SrCaPd2Ag2 (space group Imm2); hybrid DFT (HSE06); bulk modulus 67 GPa
Y2PdGa2 (space group C2/m); PET-OMat-S (machine-learned potential); bulk modulus 78 GPa
Hg4Ag2Pd3 (space group Fmm2); MACE-MPA-0 (machine-learned potential); bulk modulus 82 GPa
TiSi6C7 (space group Imm2); PET-MAD-S 1.6 (machine-learned potential); bulk modulus 206 GPa